DFT results

r2SCAN gives an O atom (bonded to 2 Ga and 1 Zn at 1.83 to 2.11 Å) in In-Ga-Zn oxide (amorphous, 1:1:2 metal atomic ratio) (defect-free quenched configuration #6) (remark: such values missed their lab check; a learned potential made the glass) a ¹⁷O quadrupolar coupling constant C_Q of -4.07 MHz and an electric field gradient asymmetry parameter of 0.81.
ωB97M-V//ωB97X-D3(BJ) gives the gas-phase dissociation Ru(dmbd)(CO)3⁺ → Ru(dmbd)(CO)2 + CO⁺ (dmbd: 2,3-dimethylbutadiene) (remark: not checked against measurements) a dissociation energy at 0 K of 8.54 eV.
r2SCAN+rVV10 predicts that cubic rocksalt (B1) Al$_{0.67}$Sc$_{0.33}$N doped with germanium on 6.25% of the cation sites, charge-balanced by vacancies on 2.08% of the cation sites (fully relaxed, single Al$_{28}$Sc$_{16}$Ge$_{3}$N$_{48}$ SQS) (remark: this method missed its lab check) has an energy above the wurtzite phase of 119.0 meV per formula unit.
PBEsol predicts that vacancy-compensated antipolar Pbca-ZrO$_{2}$ (12.5 cation% Y, 6.25 cation% Ce, 3.12% of O sites vacant) (fully relaxed, single Zr$_{26}$Y$_{4}$Ce$_{2}$O$_{62}$ SQS) (remark: the antipolar phase is strongly distorted) has a shortest pseudocubic lattice parameter of 5.107 Å, an intermediate pseudocubic lattice parameter of 5.156 Å and a largest of the three pseudocubic cell lengths of 5.234 Å.
r2SCAN predicts that an In atom (bonded to 5 O and 1 H; to 6 O without the defect; 1.85 Å from the defect) at an O vacancy holding two H (charge 0; as two H on metals; the missing O was bonded to 1 In and 3 Zn; nearest metals Zn at 1.9 Å, Zn at 1.9 Å, In at 2.1 Å, Zn at 2.2 Å and In at 3.6 Å) in In-Ga-Zn oxide (amorphous, 5:1:6 metal atomic ratio) (remark: not checked against measurements; a learned potential made the glass; with the core hole its sign may differ) has an In 1s binding energy shift in the initial-state approximation, relative to the In mean in the pristine film of -0.12 eV and a change in the atom's initial-state In 1s binding energy on introducing the defect of 0.28 eV.
binary-encounter-Bethe (BEB) theory on Hartree-Fock orbitals with an ωB97M-V threshold gives gaseous GaMe(nPr) (name: methyl(propyl)gallium) (remark: not checked against measurements) an electron-impact total ionization cross section (TICS) at 50 eV of 13.9 Å², an electron-impact total ionization cross section (TICS) at 70 eV of 14.6 Å², an electron-impact total ionization cross section (TICS) at 100 eV of 14.1 Å², an electron-impact total ionization cross section (TICS) at 200 eV of 11.2 Å², an electron-impact total ionization cross section (TICS) at 500 eV of 6.68 Å² and an electron-impact total ionization cross section (TICS) at 1000 eV of 4.12 Å².
r2SCAN-D4//ωB97X-D3(BJ) predicts that the gas-phase dissociative ionization e⁻ + ZrMe(OMe) → ZrMe + OCH3⁺ (rearranged) + 2 e⁻ (remark: not checked against measurements; a ground state's spin is unsure) has a thermochemical threshold at 0 K of 12.35 eV.
PBEsol gives HfO$_{2}$:(La,Nb) in the polar Pca2₁ phase, on 6.25% and 6.25% of cation sites respectively (zero stress, single Hf$_{28}$La$_{2}$Nb$_{2}$O$_{64}$ SQS, single domain, axis 1 ∥ long axis, axis 3 ∥ P (fluorite reference)) (remark: not checked against measurements) a stiffness matrix element C11 of 351 GPa, a stiffness matrix element C22 of 381 GPa, a stiffness matrix element C33 of 363 GPa, a stiffness matrix element C23 of 131 GPa, a stiffness matrix element C13 of 110 GPa and a stiffness matrix element C12 of 143 GPa.
rev-vdW-DF2 predicts that CH$_{3}$CC* → CH$_{3}$C* + C* on Ru/Si-terminated RuSi(110) (CsCl structure) (remark: not checked against measurements) has a ΔE of reaction with adsorbates at infinite separation of 0.54 eV.
B2GP-PLYP-D3(BJ)//ωB97X-D3(BJ) predicts that the gas-phase dissociation ZnMe(OMe) → Zn(OMe) + CH3 (remark: not checked against measurements) has a 0 K bond dissociation energy of 3.15 eV.
HISS gives V_N near the Al$_{0.25}$Ga$_{0.75}$N/GaN(0001) interface, with the Al$_{0.25}$Ga$_{0.75}$N pseudomorphic (4.1 Å into the Al0.25Ga0.75N from interface 2, the N face, (000-1), of GaN against Al0.25Ga0.75N, at a site bonded to 1 Al + 3 Ga) (remark: one site in one model; the same calculation in HSE06 missed its lab check) an effective correlation energy U (negative for negative-U behavior), charge state +2 of -0.05 eV, an effective correlation energy U (negative for negative-U behavior), charge state +1 of 2.77 eV and an effective correlation energy U (negative for negative-U behavior), charge state 0 of 0.19 eV.
rev-vdW-DF2//r2SCAN+rVV10 gives the reaction H(g) → H(surface) on initially clean Pt(111) after adsorption of 22.5 H atoms per nm² (simulation cell with a 0.80 nm² cross-section parallel to the surface) (remark: r2SCAN+rVV10 missed its lab check; a rebuilt layer, which a real surface needn't reach; r2SCAN+rVV10's magnetism here may be an artefact) a mean differential reaction energy over the range from zero to this coverage of -2.71 eV.